Simulation summary

Formula  Case  Functional  Remark  Result
unsupported (111) nanosheet of 2 cation layers taken from the cubic P-43m polymorph of ZrO₂  nothing adsorbed on either face  r²SCAN+rVV10  not checked against measurements; the film left that phase as it relaxed, and what it became depends on the search  average nearest-neighbour bond length in cation plane 1 counted inwards from the surface (mean of upper and lower faces) 2.177 Å
substitutional Sb on one Si site 6.1 Å below the Si-terminated CoSi₂(111) surface  -  RPBE on rescaled rev-vdW-DF2 geometries  the same calculation in rev-vdW-DF2 missed its lab check on pure metals; the thin clean slab is slightly more stable with its upper planes slid  substitutional impurity formation energy (μ_Sb set by gaseous SbH₃ minus 3/2 H₂, μ_Si by bulk solid Si) 0.71 eV